Calculated properties

| crystal | space group | case | theory | remark | a_iso(¹¹⁹Sn) [MHz] | ¹¹⁹Sn dipolar hyperfine coupling T (A∥ = a_iso + 2T) [MHz] |
|---|---|---|---|---|---|---|
| rutile stannic oxide | P42/mnm | N-for-O substitution complexed with a N-for-O substitution, charge 0, spin 1, about C2h symmetry, nucleus: Sn with 6 O at 2.04 to 2.07 Å, 4.71 Å from the atom with the most spin, mean of 2 alike | DD-PBE0 on HSE06 geometries | the isotropic part lacks core polarization | 11.5 | 0.28 |